Calculated properties

At the DFT-r2SCAN level, YSc2B6 (space group P6/mmm, #191) shows an elastic constant C11 of 450 GPa, an elastic constant C12 of 47.0 GPa, an elastic constant C13 of 72.8 GPa, an elastic constant C33 of 374 GPa and an elastic constant C44 of 175 GPa.